Computed values

We ran LAK with a full core hole on r2SCAN geometries on an O atom (neighbours Ga at 1.97 Å (which has 4 O), Zn at 2.03 Å (5 O), In at 2.09 Å (5 O), In at 2.33 Å (4 O); 2.39 Å from the defect) at an O vacancy (charge 0; the missing O was bonded to 1 In, 2 Ga and 1 Zn; nearest metals In at 1.6 Å, Zn at 2.0 Å, Ga at 2.3 Å, Ga at 2.5 Å and Ga at 2.8 Å) in amorphous InGaZnO4 (remark: such values missed their lab check; a learned potential made the glass) and found that its chemical shift of the O K absorption edge onset vs. the same atom with the defect absent is 0.05 eV and its shift in the center of gravity of the O K-edge absorption relative to the same atom without the defect is 0.63 eV.